## Cd(pyrazine)(triazine)NbOF5
Our DFT code (PBE-D4) results
largest free sphere diameter Df: 4.18 Å
CO₂ binding energy (BE): 42.1 kJ mol⁻¹
C₂H₂ binding energy (BE): 41.4 kJ mol⁻¹
Xe binding energy: 36.3 kJ mol⁻¹

## (001)-oriented Al₃Ba₂Ca₂Si₃ surface (Amm2)
DFT-PBE results
γ_surf: 0.19 J/m^2

## B₂RuTh (Pnma)
DFT-PBE results
mean atomic volume: 13.5 Å3/atom

## ZnTe with 10^17.62 lithium dopant atoms per cubic centimetre, synthesized at 1000 °C with the anion share set to 0.31
VASP (PBEsol) results
log₁₀ of the free-hole density nh in cm⁻³: 18.63
log10 concentration at the solubility limit (at./cm³): 21.09
supersaturation of the dopant: -0.934 eV

## BiMgO₅V (P2₁/c)
DFT-r2SCAN results
net magnetization: 0.00 Bohr magnetons per atom

## WSe₂ with 10^20.65 tantalum dopant atoms per cubic centimetre, synthesized at 1100 °C with the anion share set to 0.5
HSE06 with charged-cell correction results
acceptor ionisation energy: 0.151 eV

## BaAgAs (P63/mmc)
DFT-r2SCAN results
net magnetization: 0.00 Bohr magnetons per atom

## vacancy on a fourfold site neighboring Mg in HfO₂ for Δμ(O) = −3 eV
VASP (PBEsol, Makov-Payne) results
energy depth of the first captured electron: 1.08 eV
first-electron relaxation energy: 1.09 eV
effective correlation energy U_eff: 0.394 eV

## B₂CCo₂Th (I4/mmm)
DFT-r2SCAN results
calculated density: 9.46 g/cm^3
formation energy ΔEcp relative to the most competing phases: 10 meV/atom
cohesive energy per atom: 6.32 eV/atom
total DOS at the Fermi energy: 0.21 per eV per atom

## Be zeolitic imidazolate framework (position 2: F, positions 4 and 5: H)
Our DFT code (PBE-D3) results
volumetric elastic modulus: 9.53 GPa
static relative permittivity: 2.05
LCD: 10.1 Å

## BaBe2O3 (Fddd), (001) surface
r²SCAN+rVV10 results
γ_surf: 0.34 J/m^2

## Ga₂N₄ZnZr (R3m)
DFT-r2SCAN results
r2SCAN electronic dielectric constant: 6.82

## (001)-oriented Cs₂F₂I₂Yb surface (I4/mmm)
r²SCAN+rVV10 results
γ_surf: 0.14 J/m^2

## BaInLuO₄ (Pnma)
DFT-r2SCAN results
hydrogenic donor ionization energy ED: 33.77 meV
hydrogenic donor radius: 13.3 Å
effective static dielectric constant seen by a point charge: 15.8

## GdLi₃Sb₂ (P3̄m1)
DFT-r2SCAN results
enthalpy of formation: -0.96 eV/atom

## WS₂ with 10^20.7 niobium dopant atoms per cubic centimetre, synthesized at 1100 °C with the anion share set to 0.8
HSE06 defect energies in mass action results
log₁₀ of the free-hole density nh in cm⁻³: 20.70
log10 concentration at the solubility limit (at./cm³): 20.66
supersaturation of the dopant: 0.0325 eV

## BaZn2O3 (Pna21)
DFT-r2SCAN results
enthalpy of formation: -2.05 eV/atom

## delafossite CuInO₂
DFT-HSE06 results
calculated energy gap: 1.69 eV

## (331)-oriented CoCuSnTi surface (F4̄3m)
DFT-r2SCAN results
remark: may be polar
γ_surf: 1.67 J/m^2

## Al₂₀Mg₂Sc (Amm2)
DFT-r2SCAN results
calculated energy gap: 0.00 eV

## CsCl-type CdLa (Pm3̄m)
DFT-PBE results
net magnetization: 0.10 Bohr magnetons per atom

## Sc4MgNi2Pd2 (I4/mmm)
DFT-r2SCAN results
net magnetization: 0.00 Bohr magnetons per atom

## Cr₂Ge₂MnRu₃ (P4̄m2)
DFT-PBEsol results
largest site-resolved magnetic moment: 1.78 Bohr magnetons
spontaneous magnetization: 0.00 T
absolute DOS spin polarization at EF: 0.0 %

## (111)-oriented Al₂MgZr surface (P4/mmm)
DFT-r2SCAN results
γ_surf: 1.50 J/m^2